We ran DD-RSH-CAM with spin-orbit coupling on ZnAlSbTe (space group R3m, rhombohedral) and found that its calculated E_gap is 2.0 eV.

We ran DFT-HSE06 on tetragonal double perovskite Sr₂CaWO₆ and found that its enthalpy of formation is -2.8 eV per atom.

When Li₃Ca₂ (space group Fdd2, orthorhombic) is calculated with DFT-r2SCAN, the calculated E_gap is 0.0 eV.

When HfTaC (space group Pnma, orthorhombic) is calculated with DFT-r2SCAN, the elongation of the Wulff polyhedron is 1.05, the flatness of the Wulff polyhedron is 1.055, the area fraction of the dominant facet family in the Wulff shape is 34 %, the average surface energy γ_avg of the Wulff particle is 2.66 J/m^2, the formation energy at a particle size of 5 nm is -0.367 eV per atom and the sphericity (Wulff construction) is 0.95.

We ran DFT-r2SCAN on the (213̄0) facet of Eu₃H (space group P6₃/mcm, hexagonal) and found that its surface energy γ is 0.6 J/m^2.

When La₂O₂Te (space group I4/mmm, tetragonal) is calculated with G0W0 with spin-orbit coupling, the calculated E_gap is 3.2 eV.

When the (310) facet of CaBiS₂I (space group C2/m, monoclinic) is calculated with DFT-r2SCAN, the surface energy γ is 0.3 J/m^2.

When Ru3P2 (space group P-3) is calculated with DFT-r2SCAN, the calculated E_gap is 0.0 eV.